At the rev-vdW-DF2 level, IrO3(a) → IrO2(a) + O(a) on the Ir(211) facet shows a stretched Ir-O bond length in the TS geometry (bond breaking) of 2.78 Å, a TS imaginary mode frequency with a frozen slab (absolute value) of 90 1/cm, a net adsorbate charge at the transition state from Bader analysis of -1.31 e and a ΔZPE‡ (forward) of -0.02 eV.